Computed values

At the r2SCAN meta-GGA level, LaNi2SnGe (space group P4/nmm, No. 129) shows a ρλ along the worst axis of 21.5 ×10⁻¹⁶ Ω m².
At the r2SCAN meta-GGA level, ScCuAg (space group P4/mmm, No. 123) shows a ρλ along the worst axis of 22.5 ×10⁻¹⁶ Ω m².
At the r2SCAN+rVV10 level, Pt3Bi4Te2 (space group P31m, No. 157) shows a ρλ along the worst axis of 21.3 ×10⁻¹⁶ Ω m².
According to r2SCAN meta-GGA, Hf3CoAl3Si2 (space group P-62m, No. 189) has a ρλ along the worst axis of 22.9 ×10⁻¹⁶ Ω m² and a degree of transport spin polarisation of -13 %.
At the r2SCAN meta-GGA level, TaWB2 (space group Pmc21, No. 26) shows a ρλ along the worst axis of 11.4 ×10⁻¹⁶ Ω m².
According to r2SCAN meta-GGA, Ti2NiZn3 (space group P6/mmm) has a ρλ along the worst axis of 24.9 ×10⁻¹⁶ Ω m² and a degree of transport spin polarisation of 13 %.
At the r2SCAN meta-GGA level, Ca3GaAlGe2 (space group Imm2, No. 44) shows a ρλ along the worst axis of 242 ×10⁻¹⁶ Ω m².
According to r2SCAN meta-GGA, BaNiCuGa (space group R3m, No. 160) has a ρλ along the worst axis of 33.4 ×10⁻¹⁶ Ω m².